[DFT-PBE] Ge1 Sc1(010) [No. 63], film thickness 5.1 Å: surface energy = 1.02 J/m2
[DFT-PBEsol] O4 Ti1 Zr1(110) [No. 12], film thickness 3.7 Å: E_vac − E_VBM = 7.38 eV
[PBE+D3(BJ)] LiF [Fm-3m], (001) surface, 17.6 Å film: electron affinity χ = 0.60 eV; vs observed: LiF (Fm-3m): electron affinity = 1 eV (nanostructure, 15 nm nanocrystalline film on Si(001), not epitaxial, (e)
[BLYP] Ru2Pt [Immm], (010) surface, 7.6 Å film: work function = 4.51 eV
[SevenNet-l3i5 (machine-learned potential)] Al3 Ga5 S4 Se2 Te2 [No. 1]: Voigt–Reuss–Hill shear modulus = 12.32 GPa, VRH Young's modulus = 32.18 GPa, highest phonon frequency at q = 0 for the cell used in the calculation = 387.4 cm^-1, formation energy referenced to the Pm phases of Al4TeSeS2 and Ga4TeSeS2 = -24.65 meV/atom, ν_H = 0.306, aggregate compressional wave velocity V_P = 3.442 km/s
[r2SCAN+SOC] Ti1 W1(100) [No. 65], film thickness 6.3 Å: density of electronic states g(E) within roughly 0.2 eV on either side of the Fermi level = 1.511 states/eV per atom
[HSE06@PBE] orthorhombic ZnSiN2 [Pna21], (100) surface, 13.1 Å film: theoretical energy gap = 3.54 eV
[DFT-PBEsol] Mg1 Te6 Zn5 [No. 1], neutral Zn vacancy (site 2 of 5), 24 atoms/cell (remark: doubtful): total spin magnetic moment of the cell = 0.488 μ_B, largest local magnetic moment (spin contribution) = 0.067 μ_B
[MACE-MPA-0 (machine-learned potential)] tetragonal SrHfO3 [No. 140]: formation energy per atom = -3.55 eV atom⁻¹; vs observed: SrHfO3 (monoclinic): formation enthalpy = -1827 kJ/mol
[DFT-r2SCAN] Sb1 Sc1 Se1 Te2 [No. 160], neutral Sb-on-Te antisite defect (next to 3 Sb), -1% biaxial strain in the (0001) plane of the ordered structure, 35-atom supercell, referenced to the pure elements (remark: doubtful: it includes the strain energy of another functional's geometry): E_f = 0.10 eV
[DFT-PBE] Pt2CdSn [P-6m2], neutral Sn vacancy, 32-atom cell, from the pure elements: E_f = 2.94 eV
[DFT-r2SCAN] Bi2InSbTe6, neutral Te vacancy (next to 2 Bi and 1 In) in a sheet, 20-atom cell (remark: doubtful): electron affinity χ = 4.65 eV
[DFT-PBEsol] Cd1 Mg1 O3 Zn1 [No. 44], neutral Cd vacancy, 30 atoms/cell: average outward displacement of the defect's nearest neighbors = 0.102 angstrom, maximum change in position of a host atom = 0.129 angstrom
[DFT-PBE] Co1 Ni1 Pd2 [No. 25]: net spin moment = 0.79 Bohr magnetons per atom
[DFT-r2SCAN] C6 Mo1 Si2 Ti3(100) [No. 5], film thickness 14.5 Å: mean NN distance = 1.910 angstrom, separation of the film's two opposite outermost atomic planes = 13.01 angstrom, shortest interatomic distance = 1.812 angstrom
[optB88-vdW] 1T-CrTe2 [P-3m1], sheet, 4 layers: density of electronic states g(E) within roughly 0.2 eV on either side of the Fermi level = 0.529 states/eV per atom, spin polarization ratio near the Fermi energy = 47.01 %, largest local magnetic moment (spin contribution) = 2.939 μ_B
[revPBE] Cr2 O5 [No. 59], two-dimensional crystal, 2-layer (remark: doubtful): E_vac − E_VBM = 6.15 eV
[DFT-PBEsol] As4 Ga1 In4 P1(11-20) [No. 160], film thickness 6.3 Å: E_vac − E_VBM = 5.01 eV
[DFT-r2SCAN] Ge1 Si2 [No. 156], P incorporated on the Si sublattice (next to 4 Si), 1 out of 16: energy of substitution = 0.40 eV
[B3PW91] In2 P1 Sb1 [No. 115] (remark: doubtful: the run may have ended in a false, metastable or unconverged electronic or spin state): theoretical energy gap = 0.00 eV
[r2SCAN+D3(BJ)] S2 Se2 Ta1 W1 [No. 156], P incorporated on the S sublattice (next to 3 W), 12.5% P substitution (remark: doubtful: the cells may differ in a second way, such as a distortion that only some of them made, so their differences needn't come from the stated change): density of electronic states g(E) within roughly 0.4 eV on either side of the Fermi level = 0.411 states/eV per atom
[DFT-PBEsol] PdSe2 [Pa-3], (100) surface, 9.5 Å film: surface energy = 0.35 J/m2
[rev-vdW-DF2] Ge4 S2 Se1 Te1 [No. 6] (remark: doubtful: the gap is so narrow that the bands may be inverted): direction-averaged hole mass m_h (harmonic mean) = 0.208 m_e
[DFT-PBEsol] Al3 In1 N4 [No. 47]: mean atomic volume = 9.5 A^3/atom